1. trimethylsilylated α-cristobalite SiO2(101) (2.4 OSiMe3/nm², 2.4 OH/nm²), band of the symmetric C-H stretch of CH3 bonded to Si (3 modes per cell) at the reacting site before the step O-H* + HfCl4 → O-HfCl3* + HCl, 1.6 nm² cell: r2SCAN+rVV10 (remark: such values missed their lab check in r2SCAN+rVV10; one of several forms of this termination) harmonic band position averaged over modes with intensities as weights 3018 1/cm, Morse-corrected vibrational frequency 2891 1/cm, ω_harm (D in place of H) 2169 1/cm